First-principles data

| Compound | Space group | Method | Calculated smallest direct gap [eV] | lab value |
|---|---|---|---|---|
| akimotoite (MgSiO₃) | R3̄ | HSE06 | 8.246 | MgSiO3 (enstatite, Pbca): band gap 8.8 eV (300 K, normal-incidence specular reflectance) |